Calculated properties

Task: estimate the r2SCAN meta-GGA result for Li12Zr26N39 (space group P-3).
Answer: rigidity modulus 79 GPa and elastic modulus 198 GPa

Q: What does r2SCAN meta-GGA give for rhombohedral NbNaO3 (space group R3c)?
A: The rigidity modulus is 53 GPa and the elastic modulus is 138 GPa.

Task: estimate the r2SCAN+rVV10 result for monoclinic AsSe2 (space group C2/m).
Answer: rigidity modulus 13 GPa and elastic modulus 35 GPa

Task: estimate the r2SCAN meta-GGA result for rhombohedral Sn2Hf3C2 (space group R-3m).
Answer: rigidity modulus 89 GPa and elastic modulus 220 GPa